Calculated properties

formula	space group	case	method	remark	²³Na NQCC [MHz]	atomic spin population (Voronoi partitioning) [electrons]
alpha-quartz SiO2	P3221	Hf on Si's site next to interstitial Na, charge 0, spin 1/2, about C1 symmetry, nucleus: Na with 6 O at 2.12 to 2.47 Å, part of the defect, 3.2 Å from the atom with the most spin	r²SCAN on HSE06 geometries	this charge is never the stable one	-5.26	0.007